Simulation summary

r²SCAN+D3(BJ) run on As₂Sb₂Se₃Te₃ [P2/m, No. 10] finished: mean As-site bond distance (CN = 6) = 2.895 Å